rev-vdW-DF2 gives solid Zr(C8H14NO2)2(NEt2)2 (C8H14NO2 has SMILES COCCN=C(C)C=C(C)[O-]) (P21/c phase, molecular solid, 4 formula units in each primitive cell) a mean Zr–O bond distance of 2.091 angstrom, a mean Zr–N bond distance of 2.250 angstrom, a nearest H–H distance between neighbouring molecules of 2.20 angstrom, a shortest intermolecular d(C···H) of 2.79 angstrom and a shortest intermolecular d(O···H) of 2.68 angstrom.